Calculations on monoclinic AuCuF6 (P2_1/c, No. 14) with DFT-r2SCAN yield a ΔHf of -1.34 eV per atom.
Calculations on tetragonal TiTe (P4/nmm, No. 129) with DFT-r2SCAN (remark: doubtful: it includes the strain energy of another functional's geometry) yield a ΔHf of -0.77 eV per atom.
With DFT-HSE06, we obtain for tetragonal TiWN (I4_1md, No. 109) (remark: doubtful: it includes the strain energy of another functional's geometry) a ΔHf of -0.77 eV per atom.
With TM, we obtain for cubic Cu3CoSe4 (P-43m, No. 215) (remark: doubtful: it includes the strain energy of another functional's geometry) a ΔHf of -0.07 eV per atom.
With PET-OMAD-S (machine-learned potential), we obtain for tetragonal ordered In0.2Ga0.4Al0.4P (I-4m2, No. 119) a ΔHf of -0.42 eV per atom.
Calculations on tetragonal IrNiO4 (I4_1md, No. 109) with DFT-r2SCAN (remark: doubtful) yield a ΔHf of -0.96 eV per atom.
With DFT-PBEsol, we obtain for RbLiHgF6 (P312) a ΔHf of -1.79 eV per atom.
Calculations on β-Li3TaO4 (C2/c) with DFT-HSE06 (remark: doubtful: it includes the strain energy of another functional's geometry) yield a ΔHf of -2.61 eV per atom.
With DFT-PBEsol, we obtain for tetragonal MnFe3Pt2Al6 (I4mm, No. 107) a ΔHf of -0.56 eV per atom.
With MACE-MPA-0 (machine-learned potential), we obtain for Ga3AlSb3As (Amm2) a ΔHf of -0.19 eV per atom.
With SCAN+rVV10, we obtain for tetragonal TaNi4Al5 (P4/mmm, No. 123) (remark: doubtful: it includes the strain energy of another functional's geometry) a ΔHf of -0.69 eV per atom.
With r2SCAN+SOC, we obtain for AgAlTe2 (Pmn21) (remark: doubtful: it includes the strain energy of another functional's geometry) a ΔHf of -0.35 eV per atom.
Calculations on monoclinic Li5CuO4 (C2/m, No. 12) with DFT-PBEsol yield a ΔHf of -1.61 eV per atom.
Calculations on BaNiGe2 (R-3m) with DFT-r2SCAN yield a ΔHf of -0.51 eV per atom.
With PET-MAD-S 1.6 (machine-learned potential), we obtain for monoclinic Ag2V2TiS6 (C2/m, No. 12) a ΔHf of -0.95 eV per atom.
With DFT-PBEsol, we obtain for monoclinic In3Au6Bi2Sb (Cm, No. 8) a ΔHf of -0.08 eV per atom.
Calculations on tetragonal CdZn2STe2 (I-4m2, No. 119) with DFT-HSE06 yield a ΔHf of -0.65 eV per atom.
With DFT-PBEsol, we obtain for CdZn3Se3Te (R3m) a ΔHf of -0.55 eV per atom.
Calculations on orthorhombic KP (P2_12_12_1, No. 19) with DFT-PBEsol yield a ΔHf of -0.44 eV per atom.
Calculations on trigonal Nb5V3C3N5 (P3m1, No. 156) with DFT-HSE06 yield a ΔHf of -0.85 eV per atom.
With r2SCAN+rVV10, we obtain for rhombohedral MnPt3O8 (R-3m, No. 166) (remark: not the ground state) a ΔHf of -0.92 eV per atom.
Calculations on tetragonal Zr2WGe2 (P4/mbm, No. 127) with DFT-PBEsol yield a ΔHf of -0.67 eV per atom.
Calculations on Ba2La2CuAgO8 (Amm2) with DFT-PBEsol (remark: doubtful: it relaxed to a cell whose proportions differ from the given one's by over 8%) yield a ΔHf of -2.20 eV per atom.
In the lab, Cu3Sn (phase not stated) shows a formation enthalpy of -8 kcal/mol (298 K). With rMS-RPBEl, we obtain for cubic Cu3Sn (Pm-3m, No. 221) (remark: doubtful: it includes the strain energy of another functional's geometry) a ΔHf of 0.01 eV per atom.